Calculated properties

[MS2] Be2Cu4GeS8Sn (No. 5): conduction-band effective mass = 0.23 m_e
[r2SCAN] Na2CdSiSeS3 (Cm): conduction-band effective mass = 0.31 m_e
[r2SCAN] Cd4HgSeTe4 (I-4): conduction-band effective mass = 0.07 m_e
[LDA] GeNaP (No. 186): conduction-band effective mass = 0.26 m_e
[HISS] Pb6S2SeTe3 (No. 47) (remark: doubtful): conduction-band effective mass = 0.18 m_e
[r2SCAN] AgZn2GaSe4 (Fmm2): conduction-band effective mass = 0.11 m_e
[LAK] Al2NP (No. 160): conduction-band effective mass = 0.24 m_e
[PBEsol] Ga2S3Se9Y6 (No. 1) (remark: doubtful): conduction-band effective mass = 0.51 m_e
[TM] F6MgMn2 (No. 148): conduction-band effective mass = 0.57 m_e
[HSE06+D3(BJ)] In4S3Se3 (Pm): conduction-band effective mass = 0.17 m_e
[r2SCAN] SbAs3N4O4 (P1): conduction-band effective mass = 0.52 m_e
[mTASK] AsRuSe (No. 4): conduction-band effective mass = 1.68 m_e